At the PBE level, Hf3Nb3SnSb [R3] shows a volume of 20 Å³/atom.
At the HSE06 level, a freestanding sheet of AlGaMgS4 shows a computed band gap of 0.0 eV.
At the r²SCAN level, a sheet of Sn2BiNbO6 (+1.6% biaxial strain in its plane) shows an electron affinity of 2.8 eV.
At the PBE level, GaAl2PAs2 [I-4m2] shows a hole mass (harmonic mean over directions) of 0.212 m_e, a shear modulus (Hill average) of 42.61 GPa, a Young's modulus (Hill average) of 106.3 GPa, an elastic constant C11 of 135.6 GPa and an elastic constant C12 of 25.68 GPa.
At the SevenNet-0 (machine-learned potential) level, CsCl-type cobalt monoaluminide (remark: without LO-TO splitting) shows a top optical phonon of 247 cm-1.
According to PBEsol, LiInPtSn [F-43m] has an elastic constant C44 of 36.19 GPa, a Poisson's ratio (Hill average) of 0.394, a longitudinal speed of sound in a polycrystal of 3.525 km/s, a transverse speed of sound in a polycrystal of 1.476 km/s and an elastic Debye temperature of 190.3 K.
At the PBEsol level, CrFeCo4Ge2 [R-3m] (+1% biaxial strain in the (0001) plane) shows a strain normal to the (0001) plane of -0.582 %.
At the MACE-MPA-0 (machine-learned potential) level, stannite CZGeSe (+2% biaxial strain in the (001) plane) shows an energy relative to the unstrained cell of 3.562 meV/atom and a mean in-plane stress, positive in tension of 1.241 GPa.
According to SevenNet-0 (machine-learned potential), Zr3PtSi4 [Pm] has a lowest optical phonon at the zone centre (negative if imaginary) of 80.28 cm⁻¹.
At the RPBE level, LaTiO2S [P4/mmm] (remark: doubtful: it includes the strain energy of another functional's geometry) shows an energy of formation of -2.4 eV/atom.
At the PBE level, AlNbO4 [P-4m2] (on the lattice of ScNbO4) shows a lowest optical phonon at the zone centre (negative if imaginary) of 42.08 cm⁻¹.
At the PBEsol level, Na2BiSbO6 [R3] (remark: doubtful) shows a hole mass (harmonic mean over directions) of 4.316 m_e.